{"formula": "4H-SiC(0001), with one H on each top Si atom", "case": "reaction Si-H* + HfCl4 → Si-HfCl3* + HCl (ligand exchange on a hydrogen-ended surface), 0.98 nm² surface cell", "xc": "RPBE//r²SCAN+rVV10", "remark": "not checked against measurements; on the hexagonally stacked one of this polytype's two terraces", "adsorption energy before reaction, E(adsorbed) − E(separated) [eV]": 0.17, "reaction energy with both reactants and products at infinite separation [eV]": 2.68, "energy of reaction from isolated reactants to adsorbed products, before any product desorbs [eV]": 2.74, "desorption energy of the volatile product [eV]": -0.06}
{"formula": "deprotonation of [Fe(C₂H₆O₇P₂)(OH)(H₂O)₃] to [Fe(C₂H₅O₇P₂)(OH)(H₂O)₃]⁻ and H⁺ in aqueous solution", "case": "ligand, in any protonation state: 1-hydroxyethane-1,1-diphosphonate", "xc": "r²SCAN-D4/SMD//B3LYP-D4 with 12 explicit outer waters", "remark": "the same calculation in ωB97M-V/SMD missed its lab check; the method's mean absolute error on like measurements is 2.6 log units", "−log Ka at 25 °C": 1.2}
{"formula": "amorphous In-Ga-Zn oxide (In:Ga:Zn = 4:1:1)", "case": "In atom (neighbours O at 2.13, 2.14, 2.17, 2.27 and 2.34 Å; H at 1.85 Å; nearest metal In at 3.15 Å; 1.84 Å from the defect) at interstitial H (charge -1; as H on metal; nearest metals In at 1.8 Å, In at 1.9 Å, Zn at 3.1 Å, In at 3.3 Å and Ga at 3.3 Å)", "xc": "HSE06 ΔSCF on r²SCAN geometries", "remark": "not checked against measurements; a learned potential made the glass; usually not the lowest form at this charge; without the cell's charged background, about 0.2 eV higher per unit of positive charge", "In 3d core-level shift (CLS) from the mean In binding energy in the pristine film [eV]": -0.04}
{"formula": "amorphous Al2O3 with 7.2 OH per nm²", "case": "MoO2Br2 adsorbed on a full inhibitor layer of aniline (bound by aniline + OH* → C6H6N* + H2O; 4.5 per nm²), less one molecule per cell,, 1.11 nm² cell", "xc": "r²SCAN+rVV10", "remark": "one patch of a glass that a learned potential made; the slab has a lower form", "shortest O–H distance between the molecule and the surface (O in the molecule, H in the surface) [angstrom]": 1.99, "shortest Mo–O distance between the molecule and the surface (Mo in the molecule, O in the surface) [angstrom]": 2.24, "shortest Br–Al distance between the molecule and the surface (Br in the molecule, Al in the surface) [angstrom]": 2.62, "elevation of the precursor's Mo above the highest non-hydrogen atom of the undisturbed layer [angstrom]": -2.8, "Bader charge of the adsorbate [e]": -0.20}
{"formula": "F* on Mo(321)", "xc": "optB88-vdW//rev-vdW-DF2", "remark": "the same calculation in rev-vdW-DF2 missed its lab check", "adsorption energy, with more negative values meaning stronger binding [eV]": -5.79, "formation energy (reference species: HF(g), H₂(g)) [eV]": -2.00}
{"formula": "aluminum nitride", "case": "Ruᵢ", "xc": "DFT-HSE06", "remark": "a lower state may be missing; less sure for a partly filled d or f shell; the host's gap may be too narrow; this method missed its lab check", "transition level ε(3+/2+) measured from the VBM [eV]": 0.43, "transition level ε(3+/2+) measured down from the CBM [eV]": 5.17, "transition level ε(2+/+) measured from the VBM [eV]": 3.44, "transition level ε(2+/+) measured down from the CBM [eV]": 2.15, "transition level ε(+/0) measured from the VBM [eV]": 3.76, "transition level ε(+/0) measured down from the CBM [eV]": 1.84}
{"formula": "gaseous RuS", "case": "name: ruthenium monosulfide", "xc": "B2GP-PLYP-D3(BJ)//ωB97X-D3(BJ)", "remark": "not checked against measurements; spin-contaminated", "VEA [eV]": 1.48, "EA_ad [eV]": 1.48, "VDE (anion) [eV]": 1.48}
{"formula": "interstitial H in amorphous In-Zn oxide (In:Zn = 2:1)", "case": "mean over samples", "xc": "r²SCAN + transition-state theory", "remark": "a learned potential made the glass; the activation energy is too high, to judge by measurements", "log10 of the effective defect diffusivity in cm²/s at 100 °C, Fermi level at the conduction band minimum, including trapping at charge -1": -18.6, "log10 of the effective defect diffusivity in cm²/s at 200 °C, Fermi level at the conduction band minimum, including trapping at charge -1": -15.0, "log10 of the effective defect diffusivity in cm²/s at 300 °C, Fermi level at the conduction band minimum, including trapping at charge -1": -12.6, "log10 of the effective defect diffusivity in cm²/s at 400 °C, Fermi level at the conduction band minimum, including trapping at charge -1": -11.0}
{"formula": "O vacancy with extra NH, near the a-Al₂O₃/a-InGaZnO₄ interface", "case": "z = 0.7 Å into amorphous InGaZnO₄, with z = 0 at interface 2", "xc": "DFT-HSE06", "remark": "one site in one model; the passivant doesn't stay bonded at the defect", "total spin magnetic moment (q = +2) [μ_B]": 0.00}
{"formula": "polar o-phase (Pca21) Hf₀.₅Zr₀.₅O₂ (101) film with 7 layers of metal ions and vacuum on both sides", "case": "adsorbate-free, polar along c, Hf and Zr ordered in alternate layers", "xc": "r²SCAN+rVV10", "remark": "not checked against measurements", "mean d(M–O_2c) at the P⁺ surface [angstrom]": 2.00, "average Bader charge of 2-fold coordinated O on the positive polar surface [e]": -1.25, "mean d(M–O_3c) at the P⁺ surface [angstrom]": 2.14, "average Bader charge of 3-fold coordinated O on the positive polar surface [e]": -1.32}
{"formula": "a-In–Ga–Zn–O with cation ratio In:Ga:Zn = 1:3:6", "case": "O atom (neighbours Ga at 1.84 Å (which has 4 O), Zn at 1.89 Å (3 O), In at 2.06 Å (5 O); 2.56 Å from the defect) at an O vacancy (charge +2; the missing O was bonded to 1 In and 3 Zn; nearest metals Zn at 2.2 Å, In at 2.4 Å, Zn at 2.8 Å, Ga at 3.0 Å and Zn at 3.0 Å)", "xc": "DFT-r2SCAN", "remark": "not checked against measurements; a learned potential made the glass; without the cell's charged background, about 0.2 eV higher per unit of positive charge; with the core hole its sign may differ", "O 1s BE shift (initial state only) vs. mean O BE of the defect-free film [eV]": 0.25, "O 1s binding energy shift without final-state effects, relative to the same atom in the absence of the defect [eV]": 0.70}
{"formula": "N_O point defect in Pca21-HfO₂, located at the 90° domain wall (head-to-tail configuration, wall plane (011))", "case": "a twin that exchanges b and c, by the operation (a,c,b), charge -1, defect at (0.25, 0.75, 0.25) of the non-polar parent's cell, O site 3-fold in one domain and 4-fold in the other, one defect per 74 Å² of wall, wall moving with oxygen staying in its cation tetrahedron", "xc": "LDA on r²SCAN+rVV10 geometries", "remark": "not checked against measurements", "pristine-wall migration barrier for the same area of wall [eV]": 0.088}
{"formula": "Ru(0001) (clean surface)", "case": "RuO4 adsorbed on a full inhibitor layer of butylphosphonic acid (bound by BuPO3H2 → PC4H10O3* + ½ H2; 5.7 per nm²), less one molecule per cell,, 1.57 nm² supercell", "xc": "optB88-vdW//r²SCAN+rVV10", "remark": "not checked against measurements; it binds more strongly between the inhibitors; the adsorbed precursor is ionized, so this holds only at about one per cell; the reference layer relaxed to a lower form", "molecular adsorption energy, E(surface + molecule) − E(surface) − E(molecule) [eV]": -1.40}
{"formula": "amorphous oxide of In and Ga in the atomic ratio 1:2", "case": "Ga atom (neighbours O at 1.87, 1.88, 1.90, 1.96 and 2.12 Å; nearest metal Ga at 2.93 Å; 2.51 Å from the defect) at interstitial H (charge 0; as H on metal; nearest metals Ga at 2.1 Å, Ga at 2.5 Å, In at 2.5 Å, Ga at 2.6 Å and Ga at 3.1 Å)", "xc": "HSE06 on r²SCAN geometries", "remark": "a learned potential made the glass; this method's Ga and In couplings were 30 to 70% too small in two measured radicals; the isotropic part lacks core polarization; this form is never the stable one in HSE06", "A_iso(⁶⁹Ga) [MHz]": -34.4, "smallest-magnitude principal component of the ⁶⁹Ga HFC tensor [MHz]": -33.1, "intermediate-magnitude principal component of the gallium-69 hyperfine interaction [MHz]": -34.7, "largest-magnitude principal value of the ⁶⁹Ga hyperfine tensor [MHz]": -35.3}
{"formula": "MgCl₂ (10-14)", "case": "reaction Mg* + 2 Cl* + H2O(g) → Mg vacancy + MgCl(OH)(g) + HCl(g) at a top Mg atom (originally bonded to 5 Cl), 1.56 nm² surface cell", "xc": "RPBE//r²SCAN+rVV10", "remark": "r2SCAN+rVV10 missed its lab check on which materials etch", "net reaction energy per atom removed [eV]": 2.84}
{"formula": "monoclinic hafnium oxide", "case": "Hfᵢ, charge +2, atom: O with 4 Hf at 2.11 to 2.22 Å, 2.1 Å from the defect", "xc": "HSE06 ΔSCF on r²SCAN geometries", "remark": "such values missed their lab check", "O 1s binding energy shift with respect to the corresponding site in the pristine bulk [eV]": 0.85, "O 1s core-level shift with respect to the site-averaged pristine bulk value [eV]": 0.59}
{"formula": "reaction Si2* → 2 Si* on Si-terminated NiSi2(111)", "xc": "optB88-vdW//rev-vdW-DF2", "remark": "not checked against measurements; an adsorbate's atoms are at most weakly bonded to each other", "reaction energy with each species adsorbed separately [eV]": -0.94}
{"formula": "fluorinated wurtzite ZnO(10-10), with 11.9 F per nm²", "case": "ligand transfer F* + SiHCl(CH3)2 → H* + SiFCl(CH3)2, which hands H to a top Zn atom (originally bonded to 4 F and 1 O), 1.34 nm² cell", "xc": "HSE06-D3(BJ)//r²SCAN+rVV10", "remark": "not checked against measurements; the surface is metastable, as it has a lower form", "E_ads of the reactant prior to reaction (more negative = stronger binding) [eV]": -0.61, "ΔEr between separated reactants and separated products, surface in its lowest-lying structure found [eV]": -0.37}
{"formula": "glassy In₂O₃", "case": "In atom (bonded to 5 O; to 6 O without the defect; 2.65 Å from the defect) at an O vacancy holding one H (charge +1; as H on metal; the missing O was bonded to 3 In; nearest metals In at 2.3 Å, In at 2.7 Å, In at 2.8 Å, In at 2.8 Å and In at 3.6 Å)", "xc": "DFT-r2SCAN", "remark": "not checked against measurements; a learned potential made the glass; without the cell's charged background, about 0.2 eV higher per unit of positive charge; with the core hole its sign may differ", "In 1s BE shift (initial state only) vs. mean In BE of the defect-free film [eV]": 0.03, "In 1s binding energy shift without final-state effects, relative to the same atom in the absence of the defect [eV]": 0.28}
{"formula": "gaseous ZrCl4", "xc": "PBE0-D3(BJ)", "interatomic distance between the central zirconium atom and the chlorine atom of the ligand [angstrom]": 2.316, "central Zr atomic charge from intrinsic atomic orbitals [e]": 1.26, "central-atom Zr charge from Bader charge analysis [e]": 2.37}
{"formula": "TS1 structure on the aqueous-phase pathway for Si–O scission of Si(OH)₃-OSi(OH)F₂ (a molecular model of SiO₂) by the OH⁻ anion", "case": "3 further explicit waters, etchant at 1 mol/L, associative path; at this point: Si-O forms and 2 H transfers", "xc": "ωB97M-V/SMD//B3LYP-D4", "Si-O Wiberg bond order (bond to the leaving group)": 0.63, "net atomic charge of the silicon centre from intrinsic atomic orbitals [e]": 1.88, "IAO partial charge of the leaving oxygen atom [e]": -1.03, "Wiberg bond order of the Si–O bond being formed": 0.47}
{"formula": "a shorted capacitor of polar (Pca21) Hf0.5Zr0.5O2 (001) between Mo(110) electrodes", "case": "8 cation planes thick, ordered alloy, bcc Mo strained to fit the film, abrupt single-domain model, polarization counted from cubic fluorite, with 1/6 O removed for each outermost cation at its top interface", "xc": "RPBE on r²SCAN+rVV10 geometries", "remark": "not checked against measurements; such voltages were far off in lab checks, mostly with the wrong sign", "built-in voltage Vbi (top minus bottom electron barrier, D = 0) [V]": 0.06}
{"formula": "Pb-doped tetragonal (P42/nmc) Hf₀.₅Zr₀.₅O₂ with Pb on 3.12% of cation sites and compensating vacancies on 1.56% of O sites", "case": "fully relaxed, single Zr₁₆Hf₁₅PbO₆₃ SQS", "xc": "r²SCAN+rVV10", "remark": "not checked against measurements", "calculated band gap Eg (counting any defect levels) [eV]": 3.64}
{"formula": "Si0.5Ge0.5(100)-(2×1), with one Cl on each dimer atom", "case": "etch step (*Ge)(*Si)SiCl2 + Cl(g) → (*Si)SiCl3 + *Ge• (Cl• breaking the Si-Ge back bond, from the Si side; once the site has reacted with 1 Cl2), 1.22 nm² cell", "xc": "rev-vdW-DF2//r²SCAN+rVV10", "remark": "r2SCAN+rVV10 missed its lab check on barriers; includes the strain of a crowded layer; its electronic state is in doubt; one random arrangement of the alloy; semilocal DFT tends to lower or remove radicals' barriers; the saddle covers only a later part of the step; without the halogen atom's spin-orbit coupling", "ETS relative to the separated reactants [eV]": -1.73}
{"formula": "2H-MoS2", "sg": "P63/mmc", "case": "interstitial Ar", "xc": "DD-RSH-CAM", "shortest Ar–S separation, defect charge 0 [angstrom]": 2.67}
{"formula": "reaction Ir(EtCp)(chd)* + O* → Ir(cyclo[C(CHCH3)CHCHCHCH])(chd)* + OH* on Ir(211)", "case": "chd: 1,3-cyclohexadiene", "xc": "rev-vdW-DF2", "length of the breaking C-H bond in the transition state [angstrom]": 1.44, "H-O separation at the saddle point for the nascent bond [angstrom]": 1.15, "ν‡ (magnitude of the imaginary frequency, fixed slab) [cm-1]": 1164, "q_Bader(ads) at the TS [e]": -0.63, "ZPE difference between transition state and initial state [eV]": -0.18}
{"formula": "zinc telluride", "case": "Zr_Zn, under the most favourable growth conditions for the dopant, Δμ_Zr = -1.23 eV and Δμ_Zn = -0.08 eV relative to the elemental phases", "xc": "r²SCAN+rVV10 with HSE06 band edges", "remark": "not checked against measurements", "E_form at the VBM (q = +2) [eV]": 0.27, "E_form at the VBM (q = +1) [eV]": 0.97, "E_form at the VBM (q = 0) [eV]": 2.30, "E_form at the VBM (q = -1) [eV]": 4.29, "E_form at the VBM (q = -2) [eV]": 6.94, "E_form at the VBM (q = -3) [eV]": 9.56}
{"formula": "the reaction CuCl* → Cu* + Cl* on Al-terminated θ-CuAl2(001)", "xc": "harmonic transition-state theory on optB88-vdW//rev-vdW-DF2", "remark": "the same calculation in rev-vdW-DF2 missed its lab check on barriers; the surface itself rearranges; no saddle, as the path falls straight to the products", "log10 of the forward rate constant in s⁻¹ at 200 °C": 10.8, "log10 of the forward rate constant in s⁻¹ at 300 °C": 11.1, "log10 of the forward rate constant in s⁻¹ at 400 °C": 11.3, "log10 of the backward rate constant in site⁻¹ s⁻¹ at 300 °C and unit coverages": 10.5, "log₁₀ of the surface reaction probability per collision from the gas phase at 300 °C": 0.0}
{"formula": "wurtzite Al₀.₇₅Sc₀.₂₅N:O with 6.25% anion-site substitution and 2.08% of cation sites vacant for charge compensation", "case": "fully relaxed, single Al₃₅Sc₁₂N₄₅O₃ SQS", "xc": "r²SCAN+rVV10", "mean Z*⊥(Al), perpendicular to c [e]": 2.61, "average Born effective charge of Al along the c axis [e]": 2.71, "mean Z*⊥(Sc), perpendicular to c [e]": 3.01, "average Born effective charge of Sc along the c axis [e]": 3.26, "mean Z*⊥(N), perpendicular to c [e]": -2.69, "average Born effective charge of N along the c axis [e]": -2.79}
{"formula": "acid dissociation equilibrium [Au(H₂O)₄]³⁺ ⇌ [Au(OH)(H₂O)₃]²⁺ + H⁺ in water", "xc": "ωB97M-V/SMD//B3LYP-D4 with 12 explicit outer waters", "remark": "this method missed its lab check; the method's mean absolute error on like measurements is 1.6 log units", "−log Ka at 25 °C": -2.8, "ΔG°_rxn(25 °C) [kJ mol⁻¹]": -15.7}
{"formula": "an O vacancy holding one H in amorphous In-Zn oxide (In:Zn = 5:1)", "xc": "HISS", "remark": "a learned potential made the glass; not checked against measurements; leaves out sites that trap nothing; some of its traps are shallow in r2SCAN, and may ionise in a larger cell", "site-to-site standard deviation of the +1/-1 thermodynamic transition level [eV]": 0.33, "spread (1σ) of the +1/-1 defect transition level over sites, once any downhill hop has occurred in each charge state [eV]": 0.26}
{"formula": "gallium nitride", "case": "Taᵢ", "xc": "DFT-r2SCAN", "shortest Ta–N separation, defect charge +5 [angstrom]": 1.87, "shortest Ta–N separation, defect charge +1 [angstrom]": 2.01}